Simulation summary

## Σ7 (0001) twist grain boundary in hcp Re
r2SCAN results
nearest-neighbour Re–Re spacing (minimum): 2.55 Å